First-principles data

the reaction Ti(C6H6)* → Ti* + C6H6* on Si-terminated C54-TiSi2(111) by optB88-vdW//rev-vdW-DF2 (remark: the same calculation in rev-vdW-DF2 missed its lab check; only an estimate, as no saddle converged) → activation barrier from the adsorbed reactant 1.41 eV
CCHC* → CHC* + C* on Ru(0001) by r2SCAN+rVV10//rev-vdW-DF2 (remark: the same calculation in rev-vdW-DF2 missed its lab check) → activation barrier from the adsorbed reactant 0.86 eV
the reaction SiCl3N(C(CH3)(NCH3))(CH3)* → SiCl2N(C(CH3)(NCH3))(CH3)* + Cl* on Ni/Si-terminated NiSi(111) by RPBE//rev-vdW-DF2 (remark: a lower, chelated state may have been missed; the reactant is unbound in this method, so this means little) → activation barrier from the adsorbed reactant 0.69 eV
the reaction Ni(CH3NC(CH2)NCH3)(Me-amd)* → Ni(Me-amd)* + CH3NC(CH2)NCH3* on Si-terminated NiSi2(111), Me-amd: N,N'-dimethylacetamidinate by optB88-vdW//rev-vdW-DF2 (remark: the same calculation in rev-vdW-DF2 missed its lab check) → activation barrier from the adsorbed reactant 0.20 eV
decomposition of surface-bound CH₃CH₂CH₂CH to surface-bound CH₃CH₂CH₂C and hydrogen adatom on Ni(111) by optB88-vdW//rev-vdW-DF2 (remark: the same calculation in rev-vdW-DF2 missed its lab check) → activation barrier from the adsorbed reactant 0.20 eV
elementary step Mo(C₆H₆)(NH₃)* → Mo(NH₃)* + C₆H₆* on the Mo/N termination of β-Mo₂N(001) by rev-vdW-DF2 (remark: this method missed its lab check; close to its periodic image, so may depend on the cell's size) → activation barrier from the adsorbed reactant 0.77 eV
the reaction CH2CH* → CH2* + CH* on Co(0001) by r2SCAN+rVV10//rev-vdW-DF2 (remark: the same calculation in rev-vdW-DF2 missed its lab check) → activation barrier from the adsorbed reactant 0.89 eV
decomposition of surface-bound CCH₂CH₂C to surface-bound CCH₂CHC and hydrogen adatom on Ir(111) by optB88-vdW//rev-vdW-DF2 (remark: the same calculation in rev-vdW-DF2 missed its lab check) → activation barrier from the adsorbed reactant 1.08 eV
decomposition of surface-bound CHCHC to surface-bound CCHC and H on Rh(111) with 4.0 coadsorbed I atoms per nm², simulation cell of 1.01 nm² in the surface plane by RPBE//rev-vdW-DF2 → activation barrier from the adsorbed reactant 0.88 eV, reverse activation barrier from the separately adsorbed products 0.50 eV, energy of the transition state less that on the clean surface, both relative to the gas 0.83 eV
reaction Mo(CH2CHCH2)Cp(CO)* → Mo(CH2CHCH2)(CO)* + (Cp)* on Mo(111) by r2SCAN+rVV10//rev-vdW-DF2 (remark: the same calculation in rev-vdW-DF2 missed its lab check; DFT didn't follow the whole path) → activation barrier from the adsorbed reactant 0.51 eV
loss of one H atom from adsorbed CCHC to the surface, forming CCC* and H*, on Al-terminated Al₃Ta(110) by optB88-vdW//rev-vdW-DF2 (remark: the same calculation in rev-vdW-DF2 missed its lab check) → activation barrier from the adsorbed reactant 1.36 eV
reaction Ti(N(CH3)2)2(NH3)* → Ti(N(CH3)2)2* + NH3* on N/Ti-terminated TiN(100) by rev-vdW-DF2 (remark: this method missed its lab check) → activation barrier from the adsorbed reactant 0.54 eV
SiHCH₃* decomposition to CH₃* + SiH* on an Ni-terminated δ-Ni₂Si(100) slab with axes labelled so that b < a < c by optB88-vdW//rev-vdW-DF2 (remark: the same calculation in rev-vdW-DF2 missed its lab check) → activation barrier from the adsorbed reactant 0.99 eV
surface reaction CH₂CH* → CH₂C* + H* on the Al-terminated γ-TiAl(110) surface by RPBE//rev-vdW-DF2 → activation barrier from the adsorbed reactant 0.35 eV
the reaction CHCC* → CH* + C2* on Si-terminated CoSi2(111) precovered with 16.1 Si per nm², 1.12 nm² cell by r2SCAN+rVV10//rev-vdW-DF2 (remark: the same calculation in rev-vdW-DF2 missed its lab check on clean surfaces' barriers; the barrier may be too high, as the path starts above the reactants' lowest state; the surface itself rearranges) → activation barrier from the adsorbed reactant 2.56 eV, energy of the transition state less that on the clean surface, both relative to the gas 1.92 eV
Ir(CH₂CHCH₂)(ads) → Ir(ads) + CH₂CHCH₂(ads) on IrSi(011) (Si termination, axis order b < a < c) by rev-vdW-DF2 (remark: this method missed its lab check; the surface itself rearranges; the barrier may be far too high, as the path may not begin at the reactant's lowest pose) → activation barrier from the adsorbed reactant 1.58 eV